Simulation summary

ScIn2AlO6 [Cm], +2% biaxial strain in the (010) plane / r2SCAN+D3(BJ) / volume per atom 12.0 Å3/atom
Hf1 Nb2 O8 Zr1 [P-4m2], +3% (001) biaxial strain / SevenNet-0 (machine-learned potential) / volume per atom 11.8 Å3/atom